Computed values

Crystal, Space group, System, Method, Remark, Electron effective mass m* [mₑ]
Al3P2As, P3m1, -, DFT-LDA, -, 0.32
GeBiInTe4, -, "2D sheet, under an in-plane biaxial strain of -1%", GLLB-SC, -, 0.27
germanium monoselenide (GeSe), -, 2D sheet, GGA-PBE, doubtful, 0.20
NbTaLi2O6, R3, +0.8% (0001) biaxial strain, DFT-LDA, doubtful, 1.14